DFT results

formula	symmetry	case	theory	remark	result
NbSi2	P6222	Ir on Si's site	PBEsol on r2SCAN geometries	not checked against measurements	heat of solution of iridium (references: bulk Ir and bulk Si) 1.53 eV
hexagonal B₂Ta	P6/mmm	substitutional zirconium on the tantalum site (Zr_Ta)	r2SCAN	not checked against measurements; the ideal crystal is unstable in this method	heat of solution of zirconium (references: bulk Zr and bulk Ta) -1.20 eV
orthorhombic RhSi	Pnma	substitutional vanadium on the silicon site	r2SCAN	not checked against measurements	heat of solution of vanadium (references: bulk V and bulk Si) 2.13 eV
trigonal Al₃Ni₂	P3̄m1	substitutional tungsten on the nickel site (W_Ni)	RPBE on r2SCAN geometries	not checked against measurements	heat of solution of tungsten (references: bulk W and bulk Ni) 3.51 eV
orthorhombic IrSi	Pnma	substitutional ruthenium on the iridium site (Ru_Ir), chemical potentials bounded by the elemental phases or spontaneous vacancy formation, competing compounds not considered	PBEsol on r2SCAN geometries	not checked against measurements	solution energy of Ru under Ir-rich conditions, relative to bulk Ru 0.29 eV; solution energy of Ru under Si-rich conditions, relative to bulk Ru -1.17 eV
hexagonal Os	P6₃/mmc	fluorine in an interstitial position (Fᵢ), most favorable site, F 4-fold coordinated to Os, μ_F referenced to HF consumed and H₂ formed	r2SCAN+rVV10 on rescaled r2SCAN geometries	not checked against measurements	E_sol (no ZPE) 7.74 eV; zero-point-corrected dissolution energy (zero-point term from r²SCAN) 7.73 eV
ZrC	Fm-3m	Bi on C's site	PBEsol on r2SCAN geometries	not checked against measurements	defect formation energy of dissolved Bi, carbon chemical potential from diamond, Bi from its bulk 6.51 eV
TiSi2	Cmcm	Be on Ti's site	optB86b-vdW on r2SCAN geometries	not checked against measurements	heat of solution of beryllium (references: bulk Be and bulk Ti) 3.75 eV
trigonal CTa₂	P3̄m1	nitrogen in an interstitial position (Nᵢ), most favorable position, N surrounded by 6 Ta and 2 C atoms, with respect to N in gaseous N₂	RPBE on rescaled r2SCAN geometries	not checked against measurements	E_sol (no ZPE) -0.66 eV; zero-point-corrected dissolution energy (zero-point term from r²SCAN) -0.63 eV
tetragonal IrO₂	P4₂/mnm	substitutional scandium on the iridium site (Sc_Ir)	r2SCAN	not checked against measurements	heat of solution of scandium (references: bulk Sc and bulk Ir) -6.73 eV
hexagonal Hf	P6₃/mmc	nickel in an interstitial position (Niᵢ)	PBEsol on r2SCAN geometries	not checked against measurements	E_sol(Ni) vs. bulk Ni 1.20 eV
hexagonal AlNTi₂	P6₃/mmc	F bound to the Ti vacancy, F with 1 Al and 2 Ti neighbors, incl. vacancy formation, μ_F from HF with H₂ released, μ_Ti from pure Ti	r2SCAN+rVV10 on rescaled r2SCAN geometries	not checked against measurements	E_sol (no ZPE) 2.85 eV; zero-point-corrected dissolution energy (zero-point term from r²SCAN) 2.80 eV
cubic AlNi	Pm3̄m	substitutional potassium on the aluminum site (K_Al), chemical potentials bounded by the elemental phases or spontaneous vacancy formation, competing compounds not considered	PBEsol on r2SCAN geometries	not checked against measurements	solution energy of K under Ni-rich conditions, relative to bulk K 4.65 eV; solution energy of K under Al-rich conditions, relative to bulk K 5.77 eV
additional cobalt atom in the amorphous Y₂O₃ matrix	-	q = 0, ensemble mean over amorphous models, lowest-energy site in each	PBEsol on r2SCAN geometries	not checked against measurements; a learned potential made the glass; an electronic state is unsure; the glass settled further in some cells	solution energy with bulk cobalt as the reference state 1.97 eV; solution energy (atomic Co reference) -3.85 eV
TiSi₂O₆ glass	-	one N2 molecule, site of lowest insertion energy in one supercell, nearest atom of the unperturbed glass 3.13 Å from its center, tightest contact N–O 3.10 Å	rev-vdW-DF2 on r2SCAN+rVV10 geometries	not checked against measurements; a learned potential made the glass	incorporation energy E_inc (free-gas reference, negative means bound) -0.28 eV
cubic AlOs	Pm3̄m	substitutional gallium on the aluminum site (Ga_Al)	PBEsol on r2SCAN geometries	not checked against measurements	heat of solution of gallium (references: bulk Ga and bulk Al) 0.84 eV
Ti2N	P42/mnm	interstitial Ar, most stable site, Ar taken from Ar gas	r2SCAN+rVV10 on rescaled r2SCAN geometries	not checked against measurements	E_sol (no ZPE) 7.86 eV; zero-point-corrected dissolution energy (zero-point term from r²SCAN) 7.91 eV
hexagonal Zr	P6₃/mmc	B–vacancy complex, 6 zirconium atoms adjacent to B, counting the energy to form the vacancy, referenced to rhombohedral α-boron	PBEsol on rescaled r2SCAN geometries	not checked against measurements; a site further from the vacancy may bind it more	E_sol (no ZPE) 1.77 eV
MoN	Pnma, no. 62	N-site Au, rich limits from the elemental reference phases or the onset of spontaneous vacancy formation, neglecting secondary compound phases	r2SCAN	not checked against measurements; the perfect host can distort, which makes this less sure	solution energy of Au under Mo-rich conditions, relative to bulk Au 6.49 eV; solution energy of Au under N-rich conditions, relative to bulk Au 7.51 eV
additional rhodium atom in the amorphous TiSi₂O₆ matrix	-	q = -1 e, Fermi level in mid-gap, arithmetic mean over the global-minimum sites of the cells	PBEsol on r2SCAN geometries	not checked against measurements; a learned potential made the glass	solution energy with bulk rhodium as the reference state 3.97 eV; solution energy (atomic Rh reference) -2.70 eV
one Y atom inserted into an a-C:H network containing 36% hydrogen	-	q = +1 e, Fermi level in mid-gap, arithmetic mean over the global-minimum sites of the cells	PBEsol on r2SCAN geometries	not checked against measurements; the glass is a bond-switching model; the glass settled further in some cells	solution energy with bulk yttrium as the reference state -0.25 eV; solution energy (atomic Y reference) -4.86 eV
additional titanium atom in the amorphous Si₃N₄ matrix	-	q = 0, ensemble mean over amorphous models, lowest-energy site in each	r2SCAN	not checked against measurements; a learned potential made the glass; the guest binds to a flaw of the glass in some cells; the glass settled further in some cells	solution energy with bulk titanium as the reference state -0.20 eV; solution energy (atomic Ti reference) -4.85 eV
PtAl2	Fm-3m	Fe on Pt's site	r2SCAN	not checked against measurements	heat of solution of iron (references: bulk Fe and bulk Pt) 3.18 eV
MoSi2	I4/mmm	interstitial Cr	RPBE on r2SCAN geometries	not checked against measurements; may not be converged with the cell's size	E_sol(Cr) vs. bulk Cr 5.53 eV
cubic columbium carbide	Fm3̄m, #225	manganese dopant on a carbon site	RPBE on r2SCAN geometries	not checked against measurements; the ideal crystal is unstable in this method	defect formation energy of dissolved Mn, carbon chemical potential from diamond, Mn from its bulk 4.34 eV
additional nickel atom in the amorphous La₂Si₂O₇ matrix	-	q = 0, ensemble mean over amorphous models, lowest-energy site in each	r2SCAN+rVV10 on r2SCAN geometries	not checked against measurements; a learned potential made the glass	solution energy with bulk nickel as the reference state 1.56 eV; solution energy (atomic Ni reference) -3.28 eV
cubic CV	Fm3̄m	B bound to the C vacancy, B coordinated by 6 V, vacancy formation energy included, B from B₂H₆ releasing H₂, removed C referenced to elemental C	r2SCAN+rVV10 on rescaled r2SCAN geometries	not checked against measurements; run without spin, though r2SCAN would give the crystal moments	E_sol (no ZPE) 0.27 eV; zero-point-corrected dissolution energy (zero-point term from r²SCAN) -0.05 eV
NbB2	P6/mmm	interstitial H, most stable site, H next to 1 B, H taken from H2 gas	RPBE on rescaled r2SCAN geometries	not checked against measurements; the real crystal is probably full of vacancies, unlike this ideal one	E_sol (no ZPE) 2.39 eV; zero-point-corrected dissolution energy (zero-point term from r²SCAN) 2.49 eV
hexagonal Re	P6₃/mmc	calcium substitutional (Ca_Re)	r2SCAN	not checked against measurements; may not be converged with the cell's size	E_sol(Ca) vs. bulk Ca 4.09 eV
additional lithium atom in the amorphous Ta₄N matrix	-	atom relaxed after insertion at the largest voids, unweighted mean over sites	PBEsol on r2SCAN geometries	not checked against measurements; a learned potential made the glass	solution energy with bulk lithium as the reference state 0.29 eV
an extra Co atom in amorphous SiO2 with one OH group to six Si	-	charge 0, mean over cells' lowest sites	r2SCAN	not checked against measurements; the glass is a bond-switching model	solution energy with bulk cobalt as the reference state 2.05 eV; solution energy (atomic Co reference) -2.58 eV
cubic NiSi₂	Fm3̄m	substitutional tungsten on the nickel site (W_Ni), chemical potentials bounded by the elemental phases or spontaneous vacancy formation, competing compounds not considered	RPBE on r2SCAN geometries	not checked against measurements	solution energy of W under Ni-rich conditions, relative to bulk W 2.10 eV; solution energy of W under Si-rich conditions, relative to bulk W 1.16 eV